First-principles data

According to DFT-PBEsol, BaSrSe2O6 (space group R-3) (+0.5% uniaxial strain along [1-100]) has a theoretical smallest direct gap of 4.373 eV.